According to r2SCAN meta-GGA, Fe$_{2}$CoAl [P4mm, tetragonal] has a color coordinate L* of 80, a CIE a* of -1, a b* value of 1 and a C* of 1.

According to r2SCAN meta-GGA, Sr$_{2}$IrPtN [P4/mmm, tetragonal] has an imaginary part of the interband dielectric function at 3 eV of 8.8 and an imaginary part of the interband dielectric function at 5 eV of 3.8.

According to r2SCAN+rVV10, CsLiNd$_{2}$S$_{4}$ [Cmcm, orthorhombic] has an E$_{f}$ of -2.12 eV/atom.

According to r2SCAN+rVV10, C$_{8}$H$_{18}$N$_{2}$S [P$\bar{1}$, triclinic] has an energy above hull (E$_{hull}$) of 149 meV atom⁻¹, an atomisation energy per atom of 4.12 eV/atom and a density ρ of 1.18 g/cc.

According to r2SCAN+rVV10, SnBiAs2 [R-3m] has an intraband plasma frequency of 7.60 eV, a root-mean-square Fermi velocity of 11.8 ×10⁵ m/s, a λ × ρ$_{0}$ of 10.4 ×10⁻¹⁶ Ω m², a min. plasma freq. of 7.39 eV, a plasma frequency along the direction where it is highest of 7.99 eV and a ρλ product along the best axis of 9.47 ×10⁻¹⁶ Ω m².

At the r2SCAN meta-GGA level, Li$_{2}$IrO$_{4}$ [C2/m, monoclinic] shows an E$_{coh}$ (SOC) of 4.37 eV/atom.

According to r2SCAN+rVV10 shifted to the HSE06 gap, Rb2KTlI4 [P2/m] has a n(0) of 1.86, a high-frequency relative permittivity of 3.44, a refractive index at 589 nm of 1.92, a long-wavelength birefringence of 0.008, a 589 nm birefringence of 0.011 and an Abbe's number of 19.

According to r2SCAN meta-GGA, EuAt$_{2}$·2H$_{2}$O [C2/c, monoclinic] has an average Bader volume per Eu atom of 21.8 Å³, an average Bader volume per O atom of 16.4 Å³, an average Bader volume per H atom of 2.5 Å³ and an average Bader volume per At atom of 49.9 Å³.

According to r2SCAN meta-GGA, ScAg3Au [Cm] has a C$_{46}$ of -2.8 GPa.

At the r2SCAN meta-GGA level, Hf$_{2}$InN [P6$_{3}$/mmc, hexagonal] shows an In quadrupolar coupling constant C$_{Q}$ (absolute value) of 407 MHz, a maximum indium nuclear quadrupole resonance (NQR) frequency of 67.8 MHz, a V$_{zz}$(N) of -0.21 ×10²¹ V/m², a η of the EFG at N of 0.00, a N quadrupolar coupling constant C$_{Q}$ (absolute value) of 0.106 MHz and a maximum nitrogen nuclear quadrupole resonance (NQR) frequency of 0.080 MHz.

According to r2SCAN+U, K$_{3}$CaPu$_{2}$O$_{9}$ [Cm, monoclinic] has an average K Bader charge of 0.86 e, an average Ca Bader charge of 1.61 e, an average Pu Bader charge of 2.70 e and an average O Bader charge of -1.07 e.

At the r2SCAN+rVV10 shifted to the HSE06 gap level, C$_{20}$H$_{18}$O$_{8}$ [P$\bar{1}$, triclinic] shows a RI at 589 nm (48° from the c axis) of 1.00, a refractive index at 589 nm in a direction 40° from the a axis of 1.86 and a refractive index at 589 nm in a direction 51° from the a axis of 2.55.